Relaxed structures from a DFT study of these cases:
- tetrakis(dimethylamido)titanium adsorbed on a full inhibitor layer of acetylacetone (enol) (bound by Hacac + OH* → C5H7O2* + H2O; 2.0 per nm²) on amorphous TiO2 with 4.1 OH per nm²
- the reaction [C5H7O2]* + Ti(NMe2)4 → NMe2* + [C5H7O2]Ti(NMe2)3* (Ti(NMe2)4 = tetrakis(dimethylamido)titanium) at a full inhibitor layer of acetylacetone (enol) (bound by Hacac + OH* → C5H7O2* + H2O; 2.0 per nm²) on amorphous TiO2 with 4.1 OH per nm²
- the reaction O-H* + Ti(NMe2)4 → O-Ti(NMe2)3* + HNMe2 (Ti(NMe2)4 = tetrakis(dimethylamido)titanium) at a full inhibitor layer of acetylacetone (enol) (bound by Hacac + OH* → C5H7O2* + H2O; 2.0 per nm²) on amorphous TiO2 with 4.1 OH per nm²
- tetrakis(dimethylamido)titanium adsorbed on a full inhibitor layer of acetylacetone (enol) (bound by Hacac + OH* → C5H7O2* + H2O; 2.0 per nm²), less one molecule per cell, on amorphous TiO2 with 4.1 OH per nm²
- the reaction O-H* + Ti(NMe2)4 → O-Ti(NMe2)3* + HNMe2 (Ti(NMe2)4 = tetrakis(dimethylamido)titanium) at a full inhibitor layer of acetylacetone (enol) (bound by Hacac + OH* → C5H7O2* + H2O; 2.0 per nm²), less one molecule per cell, on amorphous TiO2 with 4.1 OH per nm²
- the reaction [C5H7O2]* + Ti(NMe2)4 → NMe2* + [C5H7O2]Ti(NMe2)3* (Ti(NMe2)4 = tetrakis(dimethylamido)titanium) at a full inhibitor layer of acetylacetone (enol) (bound by Hacac + OH* → C5H7O2* + H2O; 2.0 per nm²), less one molecule per cell, on amorphous TiO2 with 4.1 OH per nm²

They can include metastable forms and reference structures, such as a clean host or a free molecule. Learned potentials proposed many of the starting structures, and made any amorphous part.

A slab (C23H48N4O78Ti37), relaxed in r2SCAN+rVV10 with the first 47 atoms held:
190
Lattice="13 0 0 -6.5 11.2583 0 0 0 30" pbc="T T F"
O 7.145 3.862 6
O -3.152 5.491 6.403
O 4.19 3.112 6.476
O 3.922 0.177 6.751
Ti 8.773 4.061 6.781
O -2.293 8.465 6.923
O 9.6 2.466 7.042
Ti 5.65 3.967 7.07
Ti -2.344 6.75 7.475
Ti 3.905 1.723 7.724
O 5.365 5.664 7.66
Ti -2.189 10.043 7.885
O -0.652 6.258 7.987
Ti 9.406 1.253 8.396
O 8.118 4.448 8.43
O 4.618 8.38 8.356
O 4.009 11.092 8.418
O 5.609 2.754 8.466
O 7.615 0.843 8.588
O 2.293 1.978 8.579
O -0.467 9.516 8.633
O -3.709 9.711 8.83
Ti 5.281 6.845 9.042
O 4.681 0.531 9.054
O -3.212 6.684 9.059
O 7.301 7.459 9.077
O 1.489 4.777 9.332
O 6.505 10.214 9.357
Ti 4.756 9.804 9.48
Ti 6.247 1.338 9.596
Ti 8.244 5.801 9.605
Ti 0.101 5.889 9.558
Ti -5.105 9.102 9.731
O 9.809 2.031 9.945
O 3.756 6.204 9.909
Ti 1.299 1.832 10.098
Ti 0.307 9.35 10.187
O 2.165 9.78 10.227
O -0.526 1.768 10.281
O 6.402 5.481 10.282
O 0.693 7.411 10.531
Ti 2.87 4.807 10.566
O -1.097 5.112 10.661
O 4.293 3.589 10.766
O 5.373 8.192 10.752
O -0.17 11.157 10.923
O 1.778 0.325 10.963
O 6.795 2.563 11.129
Ti 10.986 1.427 11.196
O 8.904 5.044 11.16
O -1.395 8.981 11.247
O 1.802 3.083 11.346
O 4.394 10.732 11.259
Ti 5.804 4.24 11.432
O -4.372 8.803 11.444
Ti -2.45 4.967 11.843
Ti 2.681 10.127 11.946
O 10.695 3.069 12.141
O 1.922 5.529 12.09
O 8.837 0.745 12.177
O 4.623 5.584 12.265
Ti 1.511 7.307 12.296
O 3.112 8.142 12.279
Ti -2.797 8.597 12.339
Ti 5.066 7.495 12.358
O 0.932 9.354 12.409
O -2.458 6.769 12.539
Ti 2.165 0.066 12.731
Ti 7.553 1.868 12.736
Ti -0.709 10.432 12.651
O -2.659 10.635 12.765
O 6.781 6.939 13.005
O 11.931 1.196 13.081
Ti 1.832 3.367 13.22
O 5.525 9.03 13.328
O 6.176 3.927 13.367
O 6.399 0.689 13.54
O 2.177 1.631 13.593
O -5.556 10.357 13.672
O -2.193 4.768 13.809
Ti -1.502 2.995 13.872
O 0.57 6.907 13.947
O -1.165 9.034 13.873
Ti 5.439 10.802 13.879
O 0.234 3.622 13.999
Ti 7.278 8.333 14.02
O 3.51 10.426 13.951
O 8.377 2.765 14.124
Ti 4.647 5.066 14.091
H 0.337 5.972 14.067
O -3.821 8.156 14.082
O 3.155 4.073 14.243
Ti -2.951 6.449 14.439
O 4.311 6.876 14.359
H 7.357 0.467 14.953
Ti 7.311 4.284 14.99
O 8.576 5.573 15.087
O 1.417 9.071 15.182
O 10.7 2.335 15.327
Ti -0.329 8.241 15.297
O 8.095 0.453 15.605
O 5.768 5.151 15.58
O -1.675 6.952 15.58
O 6.552 8.046 15.649
Ti 2.785 10.049 15.589
O 5.631 10.961 15.67
Ti 9.008 2.095 16.035
H -4.872 10.735 15.998
H 3.282 0.083 16.087
Ti 4.87 7.294 16.096
H 5.895 10.126 16.096
O 7.568 3.173 16.407
H 1.651 3.865 16.429
O 3.937 8.813 16.386
O -0.888 9.79 16.392
O 3.204 6.131 16.535
H -3.55 9.669 16.539
C -3.946 10.683 16.584
H 5.728 1.078 16.79
H 0.917 5.292 17.148
O 0.409 7.598 17.13
O 9.792 0.403 17.18
C 1.678 4.526 17.302
H 0.843 1.265 17.415
C 3.016 5.188 17.357
H -3.493 7.327 17.378
C -0.3 10.35 17.379
H 2.487 1.9 17.601
O 9.741 3.089 17.609
C 5.747 0.473 17.698
O 5.431 6.622 17.873
H 8.053 8.156 17.947
C 1.767 1.173 18.005
N -4.183 11.097 17.952
H 4.719 0.404 18.071
C 0.885 8.317 18.059
C 10.64 0.416 18.155
H 1.466 3.939 18.194
H -1.353 4.755 18.243
C 0.663 9.701 18.157
C 4.003 4.781 18.27
C -4.058 7.604 18.277
H 6.375 0.954 18.445
C 10.718 2.862 18.389
H 5.53 10.078 18.423
C 5.177 5.5 18.457
H 3.838 9.589 18.55
C 11.176 1.583 18.693
H 7.069 4.639 18.744
H 8.589 6.676 18.749
H 2.702 7.449 18.722
H -1.509 7.27 18.832
C 4.541 10.382 18.782
H 3.83 3.903 18.877
H 1.542 1.468 19.038
C -1.683 4.072 19.029
H 1.088 10.236 18.995
C 1.697 7.629 19.115
N -3.246 8.393 19.185
H 1.26 6.657 19.345
C 6.238 4.982 19.371
H 11.931 1.471 19.459
H -2.456 4.599 19.593
Ti -3.947 10.104 19.565
H 3.976 1.681 19.706
H -0.85 3.829 19.686
C -2.086 7.687 19.667
H 4.636 10.516 19.858
H 5.884 4.144 19.97
H 6.612 5.776 20.018
H 1.779 8.226 20.022
H 7.064 7.921 20.202
H -1.436 8.36 20.23
H -2.368 6.85 20.325
C 4.204 1.212 20.664
N -5.558 9.93 20.652
N -2.766 11.111 20.69
H 5.294 1.271 20.813
H 5.667 8.785 20.847
C 6.763 8.685 20.92
H 1.061 0.642 21.365
H 5.936 11.196 21.45
H 3.74 1.817 21.461
C -5.987 10.973 21.55
H 6.978 8.308 21.935
H -2.953 9.469 21.989
C -2.508 10.469 21.962
H -1.429 10.354 22.148
H -5.827 10.699 22.607
H -2.929 11.042 22.802

A slab (C23H48N4O78Ti37), relaxed in r2SCAN+rVV10 with the first 47 atoms held:
190
Lattice="13 0 0 -6.5 11.2583 0 0 0 30" pbc="T T F"
O 7.145 3.862 6
O -3.152 5.491 6.403
O 4.19 3.112 6.476
O 3.922 0.177 6.751
Ti 8.773 4.061 6.781
O -2.293 8.465 6.923
O 9.6 2.466 7.042
Ti 5.65 3.967 7.07
Ti -2.344 6.75 7.475
Ti 3.905 1.723 7.724
O 5.365 5.664 7.66
Ti -2.189 10.043 7.885
O -0.652 6.258 7.987
Ti 9.406 1.253 8.396
O 8.118 4.448 8.43
O 4.618 8.38 8.356
O 4.009 11.092 8.418
O 5.609 2.754 8.466
O 7.615 0.843 8.588
O 2.293 1.978 8.579
O -0.467 9.516 8.633
O -3.709 9.711 8.83
Ti 5.281 6.845 9.042
O 4.681 0.531 9.054
O -3.212 6.684 9.059
O 7.301 7.459 9.077
O 1.489 4.777 9.332
O 6.505 10.214 9.357
Ti 4.756 9.804 9.48
Ti 6.247 1.338 9.596
Ti 8.244 5.801 9.605
Ti 0.101 5.889 9.558
Ti -5.105 9.102 9.731
O 9.809 2.031 9.945
O 3.756 6.204 9.909
Ti 1.299 1.832 10.098
Ti 0.307 9.35 10.187
O 2.165 9.78 10.227
O -0.526 1.768 10.281
O 6.402 5.481 10.282
O 0.693 7.411 10.531
Ti 2.87 4.807 10.566
O -1.097 5.112 10.661
O 4.293 3.589 10.766
O 5.373 8.192 10.752
O -0.17 11.157 10.923
O 1.778 0.325 10.963
O 6.801 2.548 11.122
Ti 10.979 1.434 11.205
O 8.894 5.045 11.162
O -1.385 9 11.249
O 1.804 3.085 11.339
O 4.4 10.737 11.268
Ti 5.814 4.227 11.412
O -4.395 8.846 11.459
Ti -2.452 4.976 11.832
Ti 2.686 10.115 11.961
O 10.698 3.082 12.145
O 1.916 5.522 12.095
O 8.85 0.752 12.188
O 4.62 5.559 12.241
Ti 1.514 7.304 12.298
O 3.116 8.127 12.271
Ti -2.804 8.631 12.322
Ti 5.078 7.475 12.353
O 0.945 9.356 12.426
O -2.45 6.801 12.495
Ti 2.139 0.043 12.737
Ti 7.549 1.853 12.731
Ti -0.701 10.433 12.666
O -2.662 10.649 12.77
O 6.805 6.942 12.948
O 11.846 1.197 13.148
Ti 1.817 3.359 13.206
O 6.192 3.916 13.338
O 5.527 9.003 13.341
O 6.44 0.672 13.567
O 2.14 1.619 13.574
O -5.596 10.382 13.724
O -2.184 4.806 13.782
Ti -1.507 3.025 13.891
O -1.141 9.054 13.887
Ti 5.361 10.774 13.901
O 0.222 3.632 13.994
Ti 4.641 5.018 14.047
O 0.597 6.942 13.966
Ti 7.296 8.333 13.984
O 3.482 10.356 13.951
O 8.364 2.781 14.13
H 0.384 6.007 14.11
O -3.789 8.213 14.051
O 3.148 4.033 14.23
O 4.339 6.806 14.329
Ti -2.912 6.505 14.385
Ti 7.356 4.356 14.929
O 8.557 5.672 14.96
H 7.558 0.411 15.05
Ti -0.322 8.274 15.34
O 10.724 2.555 15.446
O 1.442 9.054 15.353
O 5.779 5.125 15.549
O -1.671 6.969 15.562
O 6.649 7.942 15.608
O 8.296 0.476 15.692
Ti 2.897 9.929 15.7
O 5.4 10.971 15.719
Ti 9.003 2.21 15.995
Ti 5.007 7.125 16.072
H 5.704 10.191 16.21
H -5.057 10.94 16.201
H 3.083 0.325 16.29
O 4.089 8.641 16.284
O -0.931 9.814 16.4
O 7.771 3.437 16.462
H 1.67 3.766 16.487
O 3.248 6.06 16.538
H -3.681 9.854 16.518
C -4.099 10.839 16.728
H 5.745 1.041 16.827
H -3.836 7.51 17.026
H 0.937 5.255 17.085
O 0.27 7.565 17.179
C 1.682 4.489 17.309
C 3.035 5.126 17.359
C -0.477 10.303 17.497
O 3.087 10.616 17.614
C 5.669 0.471 17.754
O 9.612 2 17.782
H 0.751 1.277 17.901
O 5.514 6.461 17.868
H 7.859 8.353 17.858
H -1.226 3.52 17.966
C -4.313 7.648 18.003
H 4.624 0.506 18.081
H 2.403 1.888 18.09
H 1.436 3.969 18.234
C 0.558 8.207 18.233
N -4.261 11.051 18.154
C 4.013 4.682 18.272
H 8.236 6.691 18.298
C 1.705 1.106 18.425
C 0.26 9.564 18.416
H 6.302 0.917 18.519
C 10.646 1.834 18.53
C 5.212 5.353 18.458
H -1.832 6.814 18.455
C 3.946 10.64 18.541
H 4.012 8.503 18.687
H 7.101 4.485 18.773
C -1.613 3.079 18.89
H 3.807 3.811 18.879
C 11.031 0.589 18.984
H 2.216 7.102 18.965
N -3.373 8.135 18.995
C 4.366 9.378 19.221
H 10.699 3.808 19.324
C -2.366 7.171 19.346
C 1.236 7.428 19.319
H 5.456 9.347 19.328
H 0.574 10.048 19.33
C 6.246 4.798 19.383
H 1.534 1.254 19.498
H 0.657 6.526 19.528
H -0.789 2.885 19.575
Ti -3.956 9.822 19.591
H 11.844 0.525 19.694
H -2.816 6.292 19.838
H 5.875 3.937 19.936
H -1.64 7.613 20.031
H 4.036 1.322 20.072
H 6.592 5.565 20.076
H 1.358 8.008 20.232
H 3.957 9.379 20.238
H 7.495 7.41 20.485
N 7.497 9.481 20.742
N -2.695 10.629 20.786
C 4.339 0.7 20.915
H 5.44 0.698 20.951
H 5.999 8.047 21.191
C 7.096 8.161 21.166
H 0.841 0.227 21.359
C -6.003 10.488 21.646
H 5.894 10.51 21.671
H 3.991 1.186 21.842
H -2.857 8.821 21.845
C -2.37 9.798 21.925
H -1.286 9.619 22
H 7.459 7.928 22.182
H -5.669 10.312 22.682
H -2.696 10.254 22.873

A slab (C23H48N4O78Ti37), relaxed in r2SCAN+rVV10 with the first 47 atoms held:
190
Lattice="13 0 0 -6.5 11.2583 0 0 0 30" pbc="T T F"
O 7.145 3.862 6
O -3.152 5.491 6.403
O 4.19 3.112 6.476
O 3.922 0.177 6.751
Ti 8.773 4.061 6.781
O -2.293 8.465 6.923
O 9.6 2.466 7.042
Ti 5.65 3.967 7.07
Ti -2.344 6.75 7.475
Ti 3.905 1.723 7.724
O 5.365 5.664 7.66
Ti -2.189 10.043 7.885
O -0.652 6.258 7.987
Ti 9.406 1.253 8.396
O 8.118 4.448 8.43
O 4.618 8.38 8.356
O 4.009 11.092 8.418
O 5.609 2.754 8.466
O 7.615 0.843 8.588
O 2.293 1.978 8.579
O -0.467 9.516 8.633
O -3.709 9.711 8.83
Ti 5.281 6.845 9.042
O 4.681 0.531 9.054
O -3.212 6.684 9.059
O 7.301 7.459 9.077
O 1.489 4.777 9.332
O 6.505 10.214 9.357
Ti 4.756 9.804 9.48
Ti 6.247 1.338 9.596
Ti 8.244 5.801 9.605
Ti 0.101 5.889 9.558
Ti -5.105 9.102 9.731
O 9.809 2.031 9.945
O 3.756 6.204 9.909
Ti 1.299 1.832 10.098
Ti 0.307 9.35 10.187
O 2.165 9.78 10.227
O -0.526 1.768 10.281
O 6.402 5.481 10.282
O 0.693 7.411 10.531
Ti 2.87 4.807 10.566
O -1.097 5.112 10.661
O 4.293 3.589 10.766
O 5.373 8.192 10.752
O -0.17 11.157 10.923
O 1.778 0.325 10.963
O 6.794 2.562 11.131
Ti 10.985 1.426 11.197
O 8.903 5.044 11.161
O -1.396 8.982 11.246
O 1.802 3.083 11.345
O 4.393 10.731 11.257
Ti 5.804 4.24 11.432
O -4.372 8.805 11.445
Ti -2.45 4.968 11.842
Ti 2.681 10.126 11.946
O 10.698 3.07 12.139
O 1.921 5.529 12.09
O 8.841 0.746 12.178
O 4.62 5.586 12.261
Ti 1.511 7.307 12.295
O 3.112 8.143 12.276
Ti -2.797 8.597 12.34
Ti 5.066 7.497 12.358
O 0.931 9.354 12.407
O -2.461 6.769 12.539
Ti 2.164 0.065 12.731
Ti 7.556 1.867 12.737
Ti -0.708 10.432 12.651
O -2.658 10.636 12.767
O 6.779 6.939 13.006
O 11.928 1.194 13.084
Ti 1.83 3.366 13.218
O 5.525 9.032 13.327
O 6.166 3.929 13.369
O 6.404 0.685 13.543
O 2.174 1.63 13.592
O -5.556 10.359 13.677
O -2.194 4.769 13.808
Ti -1.502 2.995 13.871
O 0.573 6.905 13.947
O -1.167 9.03 13.872
Ti 5.438 10.801 13.888
O 0.233 3.624 13.999
Ti 7.278 8.333 14.02
O 3.51 10.425 13.953
O 8.377 2.773 14.118
Ti 4.639 5.07 14.088
H 0.342 5.969 14.068
O -3.822 8.155 14.083
O 3.151 4.072 14.242
Ti -2.953 6.448 14.441
O 4.301 6.88 14.352
H 7.367 0.469 14.966
Ti 7.301 4.29 14.987
O 8.577 5.571 15.093
O 1.414 9.079 15.168
O 10.699 2.344 15.328
Ti -0.33 8.236 15.294
O 8.107 0.458 15.615
O 5.762 5.17 15.574
O -1.675 6.95 15.582
O 6.55 8.045 15.647
Ti 2.779 10.05 15.59
O 5.628 10.96 15.682
Ti 9.006 2.115 16.035
H -4.846 10.683 15.989
H 3.306 0.038 16.062
Ti 4.87 7.287 16.089
H 5.907 10.138 16.121
O 7.536 3.17 16.392
H 1.66 3.863 16.423
O 3.922 8.802 16.383
O -0.881 9.778 16.396
O 3.205 6.123 16.53
H -3.519 9.632 16.546
C -3.919 10.645 16.573
H 5.743 1.072 16.779
O 0.431 7.595 17.123
O 9.81 0.472 17.201
H 0.92 5.279 17.154
C 1.685 4.516 17.301
H 0.867 1.235 17.368
C 3.019 5.186 17.359
C -0.275 10.348 17.366
H 2.507 1.883 17.549
H -3.388 7.284 17.458
O 9.711 3.164 17.579
C 5.767 0.469 17.687
O 5.428 6.631 17.871
N -4.153 11.084 17.933
C 1.789 1.158 17.963
H 8.138 8.127 17.951
C 0.927 8.322 18.036
H 4.74 0.395 18.062
C 10.711 0.531 18.125
H -1.4 4.897 18.113
C 0.71 9.708 18.123
H 1.477 3.922 18.189
H 4.406 9.652 18.186
C 10.728 2.981 18.321
C 4.005 4.789 18.279
C -3.981 7.592 18.329
H 6.396 0.954 18.431
C 5.175 5.513 18.463
C 11.245 1.724 18.612
H 2.788 7.578 18.724
H 7.075 4.671 18.763
H 8.657 6.681 18.827
C 4.648 10.526 18.782
H 3.833 3.915 18.89
C -1.693 4.221 18.921
H -1.434 7.316 18.946
H 1.151 10.249 18.95
H 1.56 1.468 18.99
H 5.719 10.553 19.01
C 1.758 7.651 19.088
N -3.198 8.419 19.228
H 12.045 1.646 19.334
H 1.396 6.639 19.264
C 6.236 5.006 19.384
H -2.467 4.737 19.492
H 3.976 1.718 19.649
H -0.837 4.016 19.562
Ti -3.918 10.132 19.569
H 4.126 10.449 19.743
C -2.04 7.743 19.756
H 5.887 4.166 19.982
H 6.599 5.804 20.032
H 1.76 8.216 20.019
H 7.044 7.983 20.127
H -1.416 8.438 20.32
H -2.326 6.915 20.425
C 4.201 1.278 20.62
N -5.548 9.974 20.634
N -2.756 11.174 20.68
H 5.289 1.352 20.775
H 5.651 8.864 20.754
C 6.741 8.737 20.854
H 12.439 0.009 21.366
H 1.086 0.668 21.396
H 3.726 1.9 21.398
C -6 11.012 21.529
H 6.922 8.334 21.865
H -2.928 9.563 22.02
C -2.489 10.565 21.967
H -1.408 10.461 22.149
H -5.908 10.71 22.585
H -2.91 11.157 22.794

A slab (C15H24O78Ti36), relaxed in r2SCAN+rVV10 with the first 47 atoms held:
153
Lattice="13 0 0 -6.5 11.2583 0 0 0 27.5" pbc="T T F"
O 7.145 3.862 6
O -3.152 5.491 6.403
O 4.19 3.112 6.476
O 3.922 0.177 6.751
Ti 8.773 4.061 6.781
O -2.293 8.465 6.923
O 9.6 2.466 7.042
Ti 5.65 3.967 7.069
Ti -2.344 6.75 7.476
Ti 3.905 1.723 7.724
O 5.365 5.664 7.66
Ti -2.189 10.043 7.885
O -0.652 6.258 7.987
Ti 9.406 1.253 8.396
O 8.118 4.448 8.43
O 4.618 8.38 8.356
O 4.009 11.092 8.418
O 5.609 2.754 8.466
O 7.615 0.843 8.588
O 2.293 1.978 8.579
O -0.467 9.516 8.633
O -3.709 9.711 8.83
Ti 5.281 6.845 9.042
O 4.681 0.531 9.054
O -3.212 6.684 9.059
O 7.301 7.459 9.077
O 1.489 4.777 9.332
O 6.505 10.214 9.357
Ti 4.756 9.804 9.48
Ti 6.247 1.338 9.596
Ti 8.244 5.801 9.605
Ti 0.101 5.889 9.558
Ti -5.105 9.102 9.731
O 9.809 2.031 9.945
O 3.756 6.204 9.909
Ti 1.299 1.832 10.098
Ti 0.307 9.35 10.187
O 2.165 9.78 10.227
O -0.526 1.768 10.281
O 6.402 5.481 10.282
O 0.693 7.411 10.531
Ti 2.87 4.807 10.566
O -1.097 5.112 10.661
O 4.293 3.589 10.766
O 5.373 8.192 10.752
O -0.17 11.157 10.923
O 1.778 0.325 10.963
O 6.792 2.562 11.131
Ti 10.986 1.425 11.194
O 8.903 5.046 11.161
O 1.801 3.084 11.346
O -1.391 8.979 11.25
O 4.39 10.731 11.256
Ti 5.804 4.241 11.436
O -4.377 8.798 11.445
Ti -2.45 4.965 11.841
Ti 2.68 10.126 11.945
O 10.696 3.067 12.138
O 1.925 5.531 12.09
O 8.838 0.742 12.18
O 4.625 5.59 12.272
Ti 1.512 7.309 12.295
O 3.113 8.146 12.284
Ti -2.8 8.593 12.336
Ti 5.066 7.503 12.357
O 0.933 9.351 12.411
O -2.452 6.768 12.535
Ti 2.172 0.075 12.735
Ti 7.55 1.862 12.738
Ti -0.708 10.429 12.654
O -2.657 10.631 12.758
O 6.774 6.947 13.005
O 11.94 1.196 13.072
Ti 1.842 3.377 13.22
O 5.534 9.053 13.3
O 6.182 3.93 13.368
O 6.402 0.682 13.545
O 2.197 1.643 13.59
O -5.538 10.37 13.692
O -2.192 4.763 13.805
Ti -1.493 2.993 13.865
O 0.576 6.91 13.946
O -1.159 9.04 13.886
Ti 5.437 10.809 13.884
O 0.243 3.625 13.996
Ti 7.289 8.353 14
O 3.509 10.432 13.976
O 8.376 2.747 14.131
Ti 4.657 5.084 14.1
H 0.358 5.973 14.075
O -3.815 8.154 14.072
O 3.169 4.085 14.242
Ti -2.952 6.446 14.436
O 4.299 6.888 14.38
H 7.346 0.461 15.001
Ti 7.318 4.279 14.99
O 8.58 5.566 15.081
O 1.396 9.089 15.207
O 10.705 2.317 15.309
Ti -0.34 8.226 15.304
O 5.799 5.17 15.575
O -1.675 6.936 15.574
O 6.548 8.101 15.622
Ti 2.776 10.051 15.608
O 8.079 0.45 15.657
O 5.66 10.952 15.672
Ti 9.014 2.098 16.035
H 6.05 10.136 16.034
Ti 4.887 7.326 16.103
O 7.579 3.173 16.418
O 3.9 8.8 16.424
O -0.927 9.704 16.48
H 2.36 3.431 16.602
O 3.395 6.008 16.666
H 5.916 1.021 17.11
O 0.45 7.484 17.089
O 9.821 0.43 17.194
H 1.323 4.709 17.209
C 2.217 4.127 17.435
C 3.402 5.038 17.485
C -0.349 10.206 17.505
O 9.787 3.13 17.572
C 5.682 0.31 17.906
O 5.608 6.795 17.872
H 4.595 0.295 18.016
H -1.207 4.778 17.977
C 10.72 0.469 18.122
C 0.903 8.163 18.053
H 5.325 9.9 18.119
C 0.629 9.535 18.237
C 10.821 2.924 18.278
H 2.091 3.555 18.354
C 4.459 4.8 18.375
C 5.526 5.682 18.507
C 11.294 1.648 18.589
H 2.787 7.444 18.684
H 6.146 0.65 18.831
C -1.516 4.151 18.819
H 7.502 5.034 18.767
C 4.625 10.438 18.759
H 3.759 9.787 18.87
H 4.437 3.912 18.991
C 1.759 7.457 19.06
H 1.039 10.026 19.11
H 1.437 6.421 19.164
H 12.096 1.561 19.307
H -0.654 3.92 19.442
H -2.242 4.736 19.389
C 6.677 5.368 19.406
H 5.094 10.615 19.725
H 7.005 6.266 19.929
H 1.747 7.955 20.029
H 6.445 4.574 20.114

A slab (C23H48N4O78Ti37), relaxed in r2SCAN+rVV10 with the first 47 atoms held:
190
Lattice="13 0 0 -6.5 11.2583 0 0 0 30" pbc="T T F"
O 7.145 3.862 6
O -3.152 5.491 6.403
O 4.19 3.112 6.476
O 3.922 0.177 6.751
Ti 8.773 4.061 6.781
O -2.293 8.465 6.923
O 9.6 2.466 7.042
Ti 5.65 3.967 7.07
Ti -2.344 6.75 7.475
Ti 3.905 1.723 7.724
O 5.365 5.664 7.66
Ti -2.189 10.043 7.885
O -0.652 6.258 7.987
Ti 9.406 1.253 8.396
O 8.118 4.448 8.43
O 4.618 8.38 8.356
O 4.009 11.092 8.418
O 5.609 2.754 8.466
O 7.615 0.843 8.588
O 2.293 1.978 8.579
O -0.467 9.516 8.633
O -3.709 9.711 8.83
Ti 5.281 6.845 9.042
O 4.681 0.531 9.054
O -3.212 6.684 9.059
O 7.301 7.459 9.077
O 1.489 4.777 9.332
O 6.505 10.214 9.357
Ti 4.756 9.804 9.48
Ti 6.247 1.338 9.596
Ti 8.244 5.801 9.605
Ti 0.101 5.889 9.558
Ti -5.105 9.102 9.731
O 9.809 2.031 9.945
O 3.756 6.204 9.909
Ti 1.299 1.832 10.098
Ti 0.307 9.35 10.187
O 2.165 9.78 10.227
O -0.526 1.768 10.281
O 6.402 5.481 10.282
O 0.693 7.411 10.531
Ti 2.87 4.807 10.566
O -1.097 5.112 10.661
O 4.293 3.589 10.766
O 5.373 8.192 10.752
O -0.17 11.157 10.923
O 1.778 0.325 10.963
O 6.784 2.569 11.128
Ti 10.986 1.416 11.207
O 8.896 5.041 11.159
O 4.384 10.734 11.238
O 1.8 3.094 11.321
O -1.331 8.964 11.328
Ti 5.795 4.262 11.442
O -4.441 8.762 11.434
Ti -2.452 4.944 11.826
Ti 2.713 10.102 11.956
O 1.909 5.514 12.093
O 8.842 0.709 12.212
O 10.665 3.054 12.157
O 4.614 5.604 12.28
Ti 1.502 7.307 12.294
O 3.116 8.131 12.316
Ti -2.865 8.578 12.258
Ti 5.089 7.544 12.384
O 0.963 9.337 12.437
O -2.429 6.773 12.471
Ti 2.201 0.101 12.732
Ti 7.518 1.815 12.7
Ti -0.693 10.378 12.709
O -2.655 10.54 12.77
O 6.811 6.964 12.895
O 11.865 1.205 13.16
Ti 1.815 3.429 13.184
O 6.17 3.955 13.376
O 5.559 9.038 13.389
O 6.369 0.697 13.531
O 2.242 1.694 13.54
O -5.522 10.415 13.652
O -2.181 4.783 13.777
Ti -1.519 2.972 13.885
O 0.2 3.629 13.935
O 0.474 6.877 13.885
Ti 7.324 8.371 13.903
H 0.193 5.949 13.951
O -3.74 8.207 13.972
O 8.301 2.726 14.135
Ti 4.632 5.067 14.091
O 3.585 10.418 14.086
Ti 5.5 10.857 14.126
O 3.097 4.151 14.243
O -0.917 9.243 14.181
Ti -2.939 6.466 14.349
O 4.32 6.822 14.462
O 8.535 5.628 14.945
H 7.46 0.301 15.046
Ti 7.321 4.331 14.973
H -2.972 9.92 15.253
H 2.809 0.271 15.361
O 10.652 2.507 15.439
Ti -0.208 8.139 15.424
O 1.601 8.708 15.375
O -1.755 7.023 15.517
O 6.777 7.868 15.506
O 5.774 5.126 15.629
O 8.217 0.359 15.665
Ti 2.915 9.801 15.694
H 3.23 2.304 15.771
O 5.869 11.227 15.777
Ti 8.94 2.107 15.905
C -3.382 10.66 15.943
Ti 5.176 7.192 16.112
H 0.53 3.79 16.317
O 4.315 8.764 16.27
O 7.781 3.366 16.479
H -3.892 8.098 16.551
H -2.569 10.983 16.6
N -4.515 10.098 16.656
N 1.438 1.95 16.835
C 2.811 2.428 16.77
H -0.571 2.552 16.91
O -0.567 9.494 16.857
C 0.433 2.969 17.037
H 2.86 3.493 17.006
O 0.13 6.931 17.135
Ti 0.868 0.214 17.286
O 3.737 6.29 17.282
C -4.238 8.834 17.283
H 3.45 1.887 17.474
O 2.811 10.361 17.618
H 7.864 8.421 17.739
O 9.472 1.742 17.776
O 6.239 6.939 17.845
H 11.256 0.253 17.894
H -1.522 5.033 17.917
H 0.496 3.408 18.043
H -3.452 8.923 18.041
C -0.674 6.953 18.122
C -0.967 9.379 18.064
H 1.696 5.262 18.154
H 5.144 9.301 18.216
H 5.821 0.205 18.361
N 12.037 0.081 18.527
C 3.714 5.832 18.459
H 1.566 8.396 18.612
H -2.333 10.91 18.642
C -1.1 5.645 18.719
C -1.163 8.142 18.676
C 2.245 10.401 18.74
C -1.274 10.654 18.783
C 8.807 1.603 18.867
H 7.794 3.443 18.881
C 6.05 6.329 18.943
C 2.382 5.398 18.985
C 5.411 9.964 19.036
N 1.833 0.334 19.103
H 1.951 2.433 19.138
H -0.249 5.098 19.128
H -0.9 2.063 19.252
C 4.835 5.756 19.301
H 8.11 5.981 19.323
C 8.478 0.359 19.398
C 1.921 9.087 19.378
H -1.845 5.786 19.501
H 6.351 9.65 19.481
C 11.966 1.05 19.629
C 8.424 2.866 19.565
H 2.466 4.494 19.588
H 1.983 6.189 19.628
H -1.68 8.108 19.627
H -4.613 9.547 19.642
H 9.322 3.463 19.744
C 2.154 1.574 19.77
H 2.854 8.667 19.769
H 4.64 9.912 19.812
C 7.226 6.304 19.877
H -1.091 10.565 19.854
H 10.999 0.98 20.135
H 3.221 1.612 20.059
C -4.484 10.537 20.075
H 7.425 7.321 20.229
H 1.202 9.168 20.19
H -0.245 0.832 20.342
H 4.728 5.29 20.271
H 7.972 0.328 20.353
H 7.9 2.687 20.502
H -3.478 10.567 20.526
H 1.591 1.713 20.713
H 7.064 5.656 20.736
H -5.185 10.627 20.931
